Computed values

compound, functional, remark, result
"germanium-silicon-tellurium glass (10 at.% Ge, 37 at.% Si and 53 at.% Te)", r²SCAN with HSE06's shift, "a learned potential made the glass; this method failed a lab check: Tauc gap, between like materials", calculated optical band gap E_g from the Tauc plot 1.13 eV
Sn-Zr-In-Zn-O glass (cation ratio Sn:Zr:In:Zn = 75:11:9:5), r²SCAN with HSE06's shift, a learned potential made the glass, calculated optical band gap E_g from the Tauc plot 2.65 eV; index of refraction (n) for 633 nm light 2.067
"germanium-silicon-sulfur glass (10 at.% Ge, 5 at.% Si and 85 at.% S)", r²SCAN with HSE06's shift, "a learned potential made the glass; this method failed a lab check: Tauc gap, between like materials", calculated optical band gap E_g from the Tauc plot 2.39 eV
Si23.1Y14.8O49.7N12.4 glass, r²SCAN with HSE06's shift, a learned potential made the glass, calculated optical band gap E_g from the Tauc plot 5.04 eV; index of refraction (n) for 633 nm light 1.813
Zn-doped SiO2 glass (18 cation % Zn), r²SCAN with HSE06's shift, a learned potential made the glass, calculated optical band gap E_g from the Tauc plot 5.47 eV; index of refraction (n) for 633 nm light 1.512
"arsenic-antimony-selenium-sulfur glass (33 at.% As, 31 at.% Sb, 10 at.% Se and 26 at.% S)", r²SCAN with HSE06's shift, "a learned potential made the glass; this method failed a lab check: Tauc gap, between like materials", calculated optical band gap E_g from the Tauc plot 0.981 eV
"germanium-tellurium-selenium-sulfur glass (46 at.% Ge, 13 at.% Te, 19 at.% Se and 22 at.% S)", r²SCAN with HSE06's shift, "a learned potential made the glass; this method failed a lab check: Tauc gap, between like materials", calculated optical band gap E_g from the Tauc plot 0.880 eV
amorphous Si78Sr16Na6 oxide, r²SCAN with HSE06's shift, a learned potential made the glass, calculated optical band gap E_g from the Tauc plot 6.63 eV; index of refraction (n) for 633 nm light 1.526